Calculated properties

At the DFT (r2SCAN) level, H in an interstitial site at the (101) twin boundary of MnP-structured NiSi (Γ = 1/1.01 atoms/nm²) (remark: not checked against measurements) shows a segregation energy of the most favorable segregation site, with respect to an interstitial site in bulk NiSi (negative for binding) of -0.79 eV.